Simulation summary

The recoil ejection of CuF from the surface of F-modified Cu(111) (6.1 F nm⁻² added to the bare surface) (kick along the outward normal to the group CuF as a whole with ligands that it shared with its neighbours, which has 9 Cu-Cu and 2 F-Cu bonds to the surface and whose Cu lies 1.44 Å below the highest atom, 0.66 nm² cell at 0 K, one trajectory after a recoil of 5.356 eV) was studied in r2SCAN molecular dynamics (remark: may be off, as the trajectory didn't conserve energy well), where its largest force drawing CuF back toward the surface equals 1.82 eV/Å, its increase in CuF height at maximum force F_max equals 0.620 Å, its polar ejection angle θ of CuF at the moment of escape equals 13 deg, its E_trans,∥(CuF) on clearing the surface equals 0.04 eV, its KE_rot + KE_vib of CuF as it clears the surface equals 0.18 eV and its kinetic energy of the substrate when the CuF group clears the surface equals 0.45 eV.